First-principles data

At the transition-state theory on r2SCAN+rVV10 level, the reaction Ge-H* + SiCl4 → Ge-SiCl3* + HCl on Ge(100)-(2×1), with one H on each dimer atom (1.28 nm² cell, gas at 10 Pa) (remark: this method missed its lab check on sticking probabilities; with estimated vibrations) shows a log10(net TOF / s⁻¹) at 150 °C, without competing reactions of -17.4, a log10(net TOF / s⁻¹) at 250 °C, without competing reactions of -14.0, a log10(net TOF / s⁻¹) at 350 °C, without competing reactions of -11.6 and a log10(net TOF / s⁻¹) at 450 °C, without competing reactions of -9.9.